First-principles data

We ran PBEsol on HSE06 geometries on a C dopant on an O site in wurtzite ZnO (charge +1, spin 3/2, about C3v symmetry, nucleus: Zn with 4 O at 1.96 to 1.98 Å, 3.8 Å from the atom with the most spin, mean of 3 alike) (remark: this charge is never the stable one) and found that its quadrupole coupling eQVzz/h of ⁶⁷Zn is -2.46 MHz and its net spin on the atom (in its Voronoi cell) is 0.000 electrons.